Calculated properties

| Formula | Space group | Case | Functional | Electronic DOS in a window of about ±0.2 eV centered on the Fermi energy [states/eV per atom] |
|---|---|---|---|---|
| W2Ca2N5 | C2/m | under +4.5% shear between [010] and [001] | vdW-DF-cx | 0.185 |